Calculated properties

Formula  Case  Theory  C-In distance at the transition state (a bond that the reaction forms) [Å]  Zn-F distance at the transition state (a bond that the reaction forms) [Å]  Zn-C distance at the transition state (a bond that the reaction breaks) [Å]  F-In distance at the transition state (a bond that the reaction breaks) [Å]  Lower bound on the transition state's imaginary frequency [cm-1]
fluorinated bixbyite In2O3(111), with 3.4 F per nm²  ligand transfer F* + Zn(CH3)2 → CH3* + ZnF(CH3), which hands CH3 to a top In atom (originally bonded to 3 O and 3 F), 1.78 nm² cell  r2SCAN+rVV10  2.30  2.00  2.15  2.71  43